compound	space group	system	method	remark	result
chalcopyrite AgAlS2	I-42d	-	PBEsol+D3	-	elastic constant C44 23.12 GPa; Poisson's ratio (Hill average) 0.393; longitudinal speed of sound in a polycrystal 5.077 km/s; transverse speed of sound in a polycrystal 2.134 km/s; elastic Debye temperature 262.7 K
Co2Ni2Ge3Si5	Cm	-	DFT-PBEsol	-	density of states within about 0.4 eV of the Fermi level 0.244 states/eV per atom; shear modulus (Hill average) 65.30 GPa; Young's modulus (Hill average) 172.3 GPa; Poisson's ratio (Hill average) 0.319
Zn2WO4	C2/c	(001) surface, 8.7 Å film	DFT-PBEsol	doubtful: the cells may differ in a second way, such as a distortion that only some of them made, so their differences needn't come from the stated change	surface energy 0.8 J/m²
PtCu6Zn	P4/mmm	neutral Pt vacancy (V_Pt), 32-atom cell	DFT-HSE06	-	density of states within about 0.4 eV of the Fermi level 0.242 states/eV per atom